At the r2SCAN level, B2 ZrCo in Pm-3m shows a crystallographic density Dx of 7.54 g cm⁻³, an energy above the convex hull of competing phases of -128 meV per atom, a cohesive energy (E_coh) of 5.53 eV/atom and a density of states at the Fermi level of 0.52 per eV per atom. Experimentally, it has a density of 7.7 g/cm³. According to r²SCAN+rVV10, Tl6Ti2O6S in P2_1/m has a crystallographic density Dx of 7.49 g cm⁻³, an energy above the convex hull of competing phases of 17 meV per atom and a cohesive energy (E_coh) of 4.68 eV/atom.